Simulation summary

binary-encounter-Bethe (BEB) theory on G0W0 levels//ωB97X-D3(BJ) gives gaseous RhCl (name: rhodium monochloride) (remark: not checked against measurements) a total electron-impact ionization cross section at 10 eV of 0.190 Å², a total electron-impact ionization cross section at 12 eV of 1.04 Å², a total electron-impact ionization cross section at 15 eV of 2.84 Å², a total electron-impact ionization cross section at 20 eV of 5.24 Å², a total electron-impact ionization cross section at 30 eV of 8.13 Å² and a total electron-impact ionization cross section at 50 eV of 10.2 Å².

r2SCAN meta-GGA gives an O atom (bonded to 1 In, 1 Ga and 1 Zn; 3.40 Å from the defect) at two interstitial H from a split H2 (charge 0; as one H on metal and a hydroxyl; the metals nearest to either H are In at 1.7 Å, Zn at 2.4 Å, Zn at 2.4 Å, In at 2.8 Å and Zn at 3.4 Å) in low-density amorphous InGaZnO4 (4.75 g/cm³) (remark: not checked against measurements; a learned potential made the glass; the structure isn't a minimum in HSE06; with the core hole its sign may differ) an initial-state O 1s binding-energy shift (relative to its element's mean in the defect-free film) of -0.58 eV and an initial-state O 1s binding-energy shift (relative to the same atom without the defect) of -0.20 eV.

TASK predicts that Zn on Al's site near the interface of amorphous Al2O3 on amorphous InGaZnO4 (0.0 Å into the amorphous InGaZnO4 from interface 1, at a site bonded to 5 O) (remark: one site in one model; a metastable level in HSE06; the glass itself may hold the carrier; the same calculation in HSE06 missed its lab check) has a transition level above valence band of amorphous InGaZnO4 (0/-1) of 0.34 eV.

r2SCAN meta-GGA gives Hg on Al's site in α-Al2O3 (R-3c) (net spin 2 μB at charge +1 and 1 μB at charge 0) a mass-weighted displacement ΔQ between the charge states (+1/0) of 2.10 amu^½ Å and a largest displacement of an atom between the charge states (+1/0) of 0.12 Å.

PBEsol ΔSCF on r²SCAN+rVV10 geometries predicts that a Cl atom (in Cl3HMoO; bonded to Mo) of the adsorbed product of the step O-MoCl4* + H2O → O-MoCl3(OH)* + HCl (earlier: MoCl5 binds at O-H and loses Cl as HCl) on hydroxylated monoclinic HfO2(-111) surface (2.3 terminal OH/nm², 2.3 bridging OH/nm²) (coverage 0.76 per nm²) (remark: not checked against measurements; the product may have lower forms) has a core-level Cl 2p3/2 binding-energy shift (relative to Cl bonded to H in gaseous HCl) of -3.70 eV.

optB88-vdW//rev-vdW-DF2 gives SiH3CH3 adsorbed on the Ni/Si-terminated (111) surface of NiSi precovered with 1.9 dmap per nm² (1.54 nm² cell, dmap: 1-dimethylamino-2-propoxide) (remark: the same calculation in rev-vdW-DF2 missed its lab check on clean surfaces; an adsorbed state may be short-lived; the layer has a lower arrangement that the search missed; the clean surface's cell may differ in width) a change in adsorption energy from the clean surface (positive if weaker) of -0.05 eV.

RPBE//rev-vdW-DF2 predicts that CH3CHCH2* → CH2CHCH2* + H* on Ir(211) precovered with 7.3 CO/nm² (1.09 nm² cell) (remark: the layer has a lower arrangement that the search missed; the barrier may be too high, as the path starts above the reactants' lowest state; the layer rearranges into a higher form than its reference, and a lower one may exist; any barrier to entering the layer is left out) has an energy of the transition state relative to the gas-phase reactant of 0.52 eV.

r²SCAN+rVV10//rev-vdW-DF2 gives HCOOH* → HCOO* + H* on Rh(211) precovered with 2.8 CH2CHCH2/nm² (1.07 nm² cell) (remark: not checked against measurements; the slab's lower magnetic state isn't used) a reaction energy (each species adsorbed separately) of -0.96 eV.

RPBE on r²SCAN geometries gives an extra P atom in amorphous Ta36Si14N50 (relaxed from the largest voids, mean over sites) (remark: the same calculation in r2SCAN missed its lab check; a learned potential made the glass; the glass settled further at some sites; an estimate, as the glass settled further at some sites; single hops understate the barrier to diffusion) a solution energy at the easiest hop's saddle (against bulk P) of 1.65 eV.

r²SCAN ΔSCF on r²SCAN+rVV10 geometries predicts that a Cl atom (in BCl2; bonded to B) of the adsorbed product of the step BCl3 → BCl2* + Cl* on adsorbate-free Pt(111) (coverage 0.94 per nm²) (remark: not checked against measurements; the program warned about the relaxation's electronic state; the product may have lower forms) has a core-level Cl 2p3/2 binding-energy shift (relative to Cl bonded to B in gaseous BCl3, after adding the adsorbate-free surface's work function) of -2.75 eV, an initial-state part of the Cl 2p3/2 shift (relative to Cl bonded to B in gaseous BCl3, after adding the adsorbate-free surface's work function) of -0.04 eV and a final-state (screening) part of the Cl 2p3/2 shift (relative to Cl bonded to B in gaseous BCl3, after adding the adsorbate-free surface's work function) of -2.71 eV.

ωB97M-V//r²SCAN+rVV10 predicts that the reaction O-H* + SbBr3 → O-SbBr2* + HBr (first ligand exchange) on α-cristobalite SiO2(101) with 4.9 single silanols per nm² (1.63 nm² cell) (remark: not checked against measurements) has an adsorption energy before reaction (negative if bound) of -0.72 eV, a reaction energy (from the separated reactants to the separated products) of 0.27 eV, a reaction energy (from the separated reactants to the separated products, at the best site found) of 0.02 eV, a reaction energy (from the separated reactants to the adsorbed products, before desorption) of -0.22 eV and a desorption energy of the gaseous product of 0.49 eV.

r2SCAN meta-GGA predicts that F on O's site next to a vacancy of O in rhombohedral LaAlO3 (R-3c) (in the lowest form on its migration path) (remark: rough, as the host's stress is far from linear; the pair may not be bound; a rival form or path lies close; not checked against measurements) has a lowest principal value of the elastic dipole (positive if it expands the crystal) (charge +3, Fermi level at the valence band top) of 0.1 eV, a middle principal value of the elastic dipole (positive if it expands the crystal) (charge +3, Fermi level at the valence band top) of 1.5 eV and a highest principal value of the elastic dipole (positive if it expands the crystal) (charge +3, Fermi level at the valence band top) of 4.8 eV.

TASK on r²SCAN+rVV10 geometries gives a ferroelectric Pca2_1 Hf0.5Zr0.5O2(001) film sandwiched between W(110) electrodes under short-circuit conditions (8 cation planes thick, ordered alloy, bcc W strained to fit the film, abrupt single-domain model, polarization counted from cubic fluorite, with W in place of all the outermost cations and 1 O added for each outermost cation at its top interface, polarized away from the top interface) (remark: not checked against measurements; the film became distorted at an interface) a shift of the top interface's electron barrier from the stoichiometric interface's of 1.04 eV.

HSE06 hybrid DFT gives the Ti(Zr)–Ge(Zr) complex in monoclinic zirconia (P21/c) (charge +1, spin 1/2, about C1 symmetry, nucleus: O with 1 Ti at 1.91 Å and 2 Zr at 2.11 to 2.14 Å, 2.57 Å from the atom with the most spin) (remark: a lower, rearranged state exists) a principal ¹⁷O hyperfine value (smallest in size) of -0.94 MHz, a principal ¹⁷O hyperfine value (middle in size) of -1.39 MHz, a principal ¹⁷O hyperfine value (largest in size) of -11.1 MHz and a core-polarization part of the isotropic ¹⁷O hyperfine coupling of 2.50 MHz.

r²SCAN with semicore states predicts that an O atom (bonded to 3 In and 1 Ga at 1.85 to 2.59 Å) in amorphous indium gallium zinc oxide with an atomic ratio of In:Ga:Zn = 3:1:1 (defect-free, quenched sample 8) (remark: such values missed their lab check; a learned potential made the glass) has a quadrupole coupling C_Q of ¹⁷O of 3.21 MHz.

HSE06-D3(BJ)//r²SCAN+rVV10 with a CCSD(T) cluster correction gives the etch step (*Si)GeH(OH)2 + H(g) → *Si• + GeH2(OH)2(g) (H• breaking the last Ge-Si back bond, from the Ge side) on H-terminated Si(111) (one H per surface Si atom) (1.15 nm² cell) (remark: this method missed its lab check on barriers; for an etchant aimed at that atom, though a free one may go elsewhere; no saddle was found; semilocal DFT tends to lower or remove radicals' barriers) an overall barrier (largest rise from any state to a later one, desorption included) of 0.25 eV.

ωB97X-D3(BJ) predicts that the product complex of the gas-phase ligand exchange Ni(tmeda)Cl2 + SiH2I2 → Ni(tmeda)ClI + SiH2ClI (triplet; tmeda: tetramethylethylenediamine) has a Ni-Cl distance (bond that the reaction breaks) of 3.45 Å, a Ni-Cl Mayer bond order (bond that the reaction breaks) of 0.04, a Si-I distance (bond that the reaction breaks) of 3.67 Å, a Si-I Mayer bond order (bond that the reaction breaks) of 0.07, a Ni-I distance (bond that the reaction forms) of 2.53 Å and a Ni-I Mayer bond order (bond that the reaction forms) of 0.86.

PBEsol on r²SCAN geometries gives Mg dissolved in niobium trialuminide (I4/mmm) (rich limits set by the pure elements or spontaneous vacancies, ignoring other compounds) (remark: the same calculation in r2SCAN missed its lab check) an equilibrium activation energy of diffusion by Al vacancies, from its most stable site (Nb-rich) of 2.74 eV and an equilibrium activation energy of diffusion by Al vacancies, from its most stable site (Al-rich) of 3.31 eV.

HSE06 hybrid DFT gives Y on Hf's site in HfZrO4 (Pc) (polar orthorhombic phase, Hf and Zr in alternate (001) planes, charge +1, spin 1, about C1 symmetry, nucleus: Zr with 7 O at 2.06 to 2.24 Å, 4.21 Å from the atom with the most spin) (remark: a lower, rearranged state exists; the defect's images may have set the spin's place; the isotropic part lacks core polarization) an axial ⁹¹Zr hyperfine coupling b (A∥ = a + 2b) of -0.30 MHz.

HSE06 hybrid DFT predicts that a Zr atom (bonded to 6 O at 2.05 to 2.60 Å; 2.1 Å from the defect's centre; 1.6 Å into the amorphous ZrO2 from the interface) at an O vacancy (charge 0; 1.8 Å into the amorphous ZrO2 from the interface) in a stack of amorphous ZrO2 on amorphous Al2O3 (remark: one small model of the interface) has an intrinsic-atomic-orbital (IAO) charge of Zr (ground state) of 1.32 e.

r²SCAN-D4/SMD//B3LYP-D4 gives the aqueous oxidation of the Si-Ge bond of Si(GeH3)2(OH)-GeH3 (a cluster model of SiGe) by H2O2 with F⁻ (3 further explicit waters, etchant at 1 mol/L, its parts already together, multistep oxidation) (remark: this method missed its lab check; the change with temperature is unreliable; ωB97M-V's barriers for Ge and SiGe are far above those from measured etch rates) a log10 of the Eyring rate per bond in s⁻¹ (80 °C, 1 mol/L of preassociated etchant) of 3.5.

PBEsol on r²SCAN+rVV10 geometries gives an orthorhombic (Pca2_1) Hf0.5Zr0.5O2(001) ferroelectric capacitor with Ti-terminated TiN(111) electrodes at zero bias (8 cation planes thick, ordered alloy, rock-salt TiN strained to fit the film, abrupt single-domain model, polarization counted from cubic fluorite, with 1/2 O removed and 1/2 N added for each outermost cation at its top interface, polarized toward the top interface) (remark: not checked against measurements; the film became distorted at an interface) an out-of-plane electric field in the film (negative if it opposes the polarization) of -2.4 MV/cm.

HISS predicts that a Si vacancy near the interface of SiO2 on Si0.75Ge0.25(110) strained to Si (8.7 Å into the Si0.75Ge0.25 from interface 1, at a site bonded to 4 Si) (remark: one site in one model; a nearby site is lower; a lower state of another sort isn't counted; the same calculation in HSE06 missed its lab check) has a transition level above valence band of Si0.75Ge0.25 (0/-1) of 0.70 eV and a transition level above valence band of Si0.75Ge0.25 (-1/-2) of 0.91 eV.

r2SCAN meta-GGA gives the Al_Mo + B_i defect complex in molybdenum (Im-3m) (108-site supercell, 1.96 Å apart, sharing 4 host neighbours, B beside 5 Mo) a shortest B-Mo distance of 2.00 Å.

LAK on r²SCAN geometries gives a Zn atom (bonded to 4 O; 3.60 Å from the defect) at an O vacancy with two H 4.1 and 4.2 Å away (charge 0; as two H on metals; the missing O was bonded to 4 In; the metals nearest to the vacant site are In at 2.3 Å, In at 2.6 Å, In at 2.6 Å, In at 2.8 Å and Zn at 3.0 Å) in amorphous InZnO_x (In/Zn = 1/2) (remark: such values missed their lab check; a learned potential made the glass) a quadrupole coupling C_Q of ⁶⁷Zn of 34.0 MHz.

DD-r²SCAN gives the V(Ge)–P(Si) complex in zinc-blende SiGe (an ordered alloy, net spin 0 μB at charge -1 and 1 μB at charge -2) (remark: the same atoms are lower as another defect; such barriers missed their lab check, and real ones can be far lower) a classical capture barrier from the configuration-coordinate curves (electron capture at charge -1) of 0.00 eV and a Marcus capture barrier (electron capture at charge -1) of 0.00 eV.

PBE0-D3(BJ) on r²SCAN+rVV10 geometries predicts that the reaction Si-H + H2S → Si-SH + H2 of one molecule with one Si-H bond in hydrogenated amorphous silicon carbide (a-SiC:H, 42 at.% H, Si40C44H60 cell) (at one 1.51 Å bond picked as typical, with the attacked Si bonded to 1 H and 3 C, and the leaving H to 1 Si) (remark: barely checked against measurements; the glass is a bond-switching model; probably about 0.2 eV too low, to judge by coupled cluster on molecules) has a transition-state energy (relative to the free gas and the empty glass) of 2.41 eV and an activation barrier (from the molecule's lowest state beside the bond) of 2.45 eV.

r2SCAN meta-GGA gives a Ga atom (bonded to 4 O; to 5 O without the defect; 3.95 Å from the defect) at an O vacancy (charge 0; the missing O was bonded to 2 Ga and 1 Zn; nearest metals Ga at 1.3 Å, Zn at 1.8 Å, Ga at 2.4 Å, Ga at 2.9 Å and Zn at 3.5 Å) in amorphous GaZnO_x (Ga/Zn = 5/1) (remark: such values missed their lab check; a learned potential made the glass) a quadrupole coupling C_Q of ⁷¹Ga of 36.9 MHz and a field-gradient asymmetry η of 0.51.

RPBE gives diffusion of the pair of substitutional Mo and a vacancy on Ni sites along the Σ3 (112)[1-10] symmetric tilt grain boundary in CsCl-type NiAl (remark: not checked against measurements) a segregation energy from the same defect in bulk NiAl (negative if bound) of -0.31 eV.

B3LYP-D4/C-PCM gives the aqueous cleavage of the Si-O bond of Si(OH)3-OC(O)CH3 (a cluster model of deposited SiO2) by HF with H3O⁺ (3 further explicit waters, etchant at 1 mol/L, its parts already together, associative path) (remark: this method missed its lab check) a Gibbs energy rise at 25 °C (between the two points that set ωB97M-V's barrier) of 48.3 kJ/mol.

ωB97X-D3(BJ) gives the gas-phase proton-transfer reaction BBrI2 + HI → BI3 + HBr a B-Br distance (reacting bond in the first reactant) of 1.89 Å, a B-Br Mayer bond order (reacting bond in the first reactant) of 1.37, a Hirshfeld charge on the B in the first reactant of 0.04 e, a H-I distance (reacting bond in the second reactant) of 1.61 Å and a H-I Mayer bond order (reacting bond in the second reactant) of 0.99.

TASK gives interstitial K near the interface of Si4O5N2 on Si(001) (0.3 Å into the Si from interface 2, bonded to 1 H + 2 N + 6 O at charge +1, bonded to 1 H + 2 N + 2 O + 2 Si at charge -1) (remark: one site in one model; shallow levels aren't counted; its depth differs with its charge) a stable charge across the gap of Si of 1 e.